Computed values

With DFT-LDA, we obtain for tetragonal BaSe3 (P-421m) (+3% uniaxial strain along [100], other dimensions held) an energy relative to the unstrained structure of 3.698 meV/atom and a uniaxial stress σ (positive in tension) of 1.767 GPa.

Calculations on Mo2PtAg (Pmm2) (-2.4% uniaxial strain along [010]) with DFT-LDA yield a calculated bandgap energy of 0.00 eV.